Simulation summary

Within r2SCAN, BaIn6Sn (space group P4/mmm) is found to have a computed band gap of 0.00 eV.

Ag₂MgSnSe₄ (space group I-42m) was studied in HSE06, where its computed band gap equals 1.02 eV.

Within r2SCAN, TiRe (space group Pm-3m) is found to have a computed band gap of 0.00 eV.

Within r2SCAN, Ho₃Ru₂Ge₃ (space group Cmcm) (remark: 4f levels left out) is found to have a computed band gap of 0.00 eV.

Na₂HgSe₂ (space group I4/mmm) was studied in HSE06, where its computed band gap equals 1.97 eV.

Na₂Zn(PO₄)(OH) (space group P2₁/c) (start: r²SCAN) was studied in GW (G₀W₀@r2SCAN), where its computed band gap equals 7.25 eV.

BeIn₂SiN₄ (space group I-4) was studied in HSE06, where its computed band gap equals 2.93 eV.

Cu₄TeS₃ (space group P3m1) was studied in HSE06, where its computed band gap equals 0.00 eV.

Within HSE06+D3, CuPtSbS₂ (space group Cmc2₁) is found to have a computed band gap of 0.55 eV.

Na₃InS₃ (space group C2/c) was studied in r2SCAN, where its computed band gap equals 2.84 eV.

beryllium diphosphide (space group C2/c) was studied in GW (G₀W₀@r2SCAN), where its computed band gap equals 1.79 eV.

LuBi₃O₆ (space group R-3) was studied in HSE06, where its computed band gap equals 3.41 eV.